Simulation summary

HSE06 gives NiPS [#14] a density of states within about 0.4 eV of the Fermi level of 0.445 states/eV per atom.